Ag₂AuAsS₄ (space group I4̄) was studied in r2SCAN meta-GGA, where its E_above_hull equals 93 meV per atom, its cohesive energy (E_coh) equals 3.04 eV/atom, its density ρ equals 5.67 g/cm3 and its SOC-corrected formation energy equals -0.055 eV/atom.

Within r2SCAN shifted to the HSE06 gap, Gd4Hf3O12 (space group P-1) is found to have a long-wavelength limit of the optical refractive index n∞ of 2.01, a clamped-ion dielectric permittivity ε(∞) of 4.03, a refractive index at 589 nm of 2.04, a Δn(λ → ∞) of 0.031, a refractive-index anisotropy at 589 nm of 0.033 and an Abbe no. of 46.

La₂Ru₃RhSi₄ (space group P4̄m2) was studied in r2SCAN meta-GGA, where its ρ × λ (worst axis) equals 22.9 ×10⁻¹⁶ Ω m².

Within r2SCAN meta-GGA, LaY₆Ni₃ (space group Cmc2₁) is found to have a Vzz(La) of 9.13 ×10²¹ V/m², an asymmetry parameter η of the La EFG tensor of 0.08, a La quadrupolar coupling magnitude of 45.5 MHz and a max. NQR freq. (La) of 9.74 MHz.

Y₂Pd₆As₃ (space group P6̄2m) was studied in r2SCAN meta-GGA, where its CIELAB lightness L* equals 79, its CIELAB a* equals -3, its color parameter b* equals 4 and its CIE 1976 a,b chroma equals 4.

Ag₇Zn₃ (space group C2/m) was studied in r2SCAN meta-GGA, where its ε2^inter(3 eV) equals 5.1 and its ε2^inter(5 eV) equals 3.6.

Within r2SCAN meta-GGA, MgGa2O4 (space group P4122) is found to have an electron effective mass mn* (density of states) of 0.30 m0, a CB effective density of states at 300 K of 4.2e+18 cm⁻³, a gap to the next-higher conduction band of 2.39 eV, a mh of 2.0 m0, a density-of-states mass md* for holes of 4.4 m0 and a hole effective density of states (Nv) at 300 K of 2.3e+20 cm⁻³.

Hf₂FeRh (space group Fm3̄m) was studied in r2SCAN meta-GGA, where its ε′(633 nm) equals 4.4 and its imaginary part of the dielectric function at 633 nm equals 23.

Ca₂ZnPuO₆ (space group P2₁/c) was studied in r2SCAN+U, where its nearest-neighbour bond length d(Pu–O) equals 2.03 Å, its nearest-neighbour bond length d(Zn–O) equals 2.07 Å and its nearest-neighbour bond length d(Ca–O) equals 2.34 Å.

Within r2SCAN meta-GGA, CoIr (space group Cm) is found to have a DOS(EF) of 0.89 per eV per atom.

ThMgZn (space group P6̄2m) was studied in r2SCAN meta-GGA, where its ε2^inter(0.5 eV) equals 87, its ε2^inter(0.75 eV) equals 67, its ε2^inter(1 eV) equals 65, its ε2^inter(1.25 eV) equals 52, its ε2^inter(1.5 eV) equals 47 and its ε2^inter(2 eV) equals 24.

K₄Y₃NpS₈ (space group R3̄m) was studied in r2SCAN+rVV10, where its nearest-neighbour bond length d(Y–S) equals 2.76 Å, its nearest-neighbour bond length d(Np–S) equals 2.81 Å and its nearest-neighbour bond length d(K–S) equals 3.14 Å.